Simulation summary

| Formula | Space group | Case | Method | Result |
|---|---|---|---|---|
| GaCsOBr2 | No. 62 | - | r2SCAN | formation energy from the elements -1.7 eV atom⁻¹ |
| Rh3LuB2 | No. 191 | no spin | r2SCAN+rVV10 | formation energy from the elements -0.8 eV atom⁻¹ |
| CuIrTe3 | R3m | - | PBE | calculated electronic band gap 0.0 eV |
| Be3NbZr3Si3 | No. 38 | - | r2SCAN | magnetization M 0.0 μB per atom |
| TlLiSe | No. 62 | - | r2SCAN | average electron effective mass 0.38 m_0 |
| ThPt4Ge12 | Im-3 | - | PBEsol, Reuss's bound at 300 K | B_R (300 K, PBEsol) 120.2 GPa |
| NbCd2AgF6 | No. 162 | - | r2SCAN+rVV10 | magnetization M 0.0 μB per atom |
| TaZr2CN2 | No. 160 | - | r2SCAN | theoretical density 9.35 g/cm³; energy of cohesion 7.42 eV atom⁻¹; D(E_F) 0.24 per eV per atom |
| CaTlBr3 | No. 63 | - | r2SCAN+rVV10 | cell volume per atom 32 A^3/atom |
| Sm3TaO7 | C2221 | - | r2SCAN | theoretical density 7.95 g/cm³; formation energy with respect to competing phases -28 meV per atom |
| SrAc2Te3S3 | Pmmn | - | r2SCAN+rVV10 | cell volume per atom 29 A^3/atom |
| Hf2BC | No. 63 | - | r2SCAN | magnetization M 0.0 μB per atom |
| ZrNiAl5 | P4/mmm | - | PBEsol | cell volume per atom 16 A^3/atom |
| Y4ScSi3 | P-31m | - | r2SCAN | formation energy from the elements -0.8 eV atom⁻¹ |
| rhombohedral CsGeBr3 | R3m | - | r2SCAN, of the electrons alone, at long wavelengths | refractive index anisotropy (Δn) 0.026; refractive index (RI) 2.251 |
| BaB2C5 | No. 5 | - | r2SCAN | theoretical density 3.46 g/cm³; formation energy with respect to competing phases 46 meV per atom; energy of cohesion 6.79 eV atom⁻¹ |
| MgNa2SiS4 | No. 7 | - | G0W0 with the Bethe-Salpeter equation (from r2SCAN) | lowest G₀W₀-BSE excitation energy at Q = 0 4.94 eV; calculated excitonic binding energy entering the optical bandgap 0.81 eV |
| Be3Tc | No. 221 | - | PBE | calculated electronic band gap 0.0 eV |
| L10 CdPt | - | - | r2SCAN | hyperbolic bandwidth 0.00 eV; chroma in the L*a*b* color space 6; L* 80; CIELAB a* 1; colour coordinate b* 6; minimum ħω_p over polarizations 6.73 eV |
| Pr2Rh2Cd | P4/mbm | - | r2SCAN+rVV10 | formation energy from the elements -0.6 eV atom⁻¹ |
| TlZn2SbTe4 | P-3m1 | - | r2SCAN+rVV10 | formation energy from the elements -0.3 eV atom⁻¹ |
| YSiTe3 | No. 162 | temperature: 300 | Boltzmann equation in PET-MAD, on a structure that the potential relaxed and DFT didn't | average lattice thermal conductivity at 300 K from the Boltzmann transport equation with a machine-learned potential 4.27 W m-1 K-1; lattice contribution to the thermal conductivity at 300 K, maximum over all directions (Boltzmann transport, machine-learnt potential) 5.96 W m-1 K-1; lattice thermal conductivity along the least conductive direction at 300 K (BTE, machine-learned potential) 0.90 W m-1 K-1; ratio of maximum to minimum directional lattice thermal conductivity at 300 K from the Boltzmann transport equation with a machine learning interatomic potential 6.66; average lattice thermal conductivity without isotope scattering at 300 K from the Boltzmann transport equation with a machine-learned interatomic potential 4.38 W m-1 K-1; mean relative phonon linewidth at 300 K (BTE, machine-learning potential) 0.8 % |
| Ti3NiB4 | Pmmm | - | r2SCAN | cell volume per atom 10 A^3/atom |
| ZnNa2SiTe4 | No. 5 | - | r2SCAN+rVV10 | cell volume per atom 31 A^3/atom |
| Zn3Cu | No. 63 | - | PBEsol, Reuss's bound at 300 K | B_R (300 K, PBEsol) 105 GPa |
| Pb2BaI6 | No. 162 | - | r2SCAN, of the electrons alone | refractive index anisotropy (Δn) 0.211; refractive index (RI) 2.148 |
| C4H7N5 | No. 8 | - | HSE06+D3 | calculated electronic band gap 4.7 eV |
| CuS | No. 166 | - | r2SCAN+rVV10 | spin polarization of the current (negative for minority spin) 0.0 %; rms electron velocity at the Fermi level 5.36 10⁵ m/s; lowest plasma frequency ω_p along any direction 1.68 eV; resistivity–mean free path product 17.0 10⁻¹⁶ Ω m²; product of bulk resistivity and mean free path along the most favourable axis 12.1 10⁻¹⁶ Ω m²; resistivity scaling figure of merit ρ_0 × λ (worst axis) 91.9 10⁻¹⁶ Ω m² |
| Zn2OF2 | C2/c | - | rev-vdW-DF2 | cell volume per atom 12 A^3/atom |
| trigonal ZrLi2F6 | - | - | r2SCAN+rVV10 | calculated electronic band gap 7.5 eV |
| In2KC4 | No. 51 | - | a learned potential, on a structure that the potential relaxed and DFT didn't | equilibrium volume V_0 from ML force field relaxation only (no DFT relaxation) 20.23 A^3/atom; MLFF formation energy E_form of the MLFF-optimised structure without DFT re-optimisation -0.030 eV atom⁻¹; MLIP energy above competing phases (MLIP-relaxed structure, no DFT relaxation) 48 meV per atom |
| CeCu2P2 | P-3m1 | temperature: 600, doping: 21 | a relaxation time of 10 fs in r2SCAN with spin-orbit coupling | maximum n-type power factor at 600 K (τ = 10 fs) 3.9 μW/(cm K²); peak thermoelectric power factor (PF) for holes at 600 K with a constant relaxation time of 10 fs 88.0 μW/(cm K²) |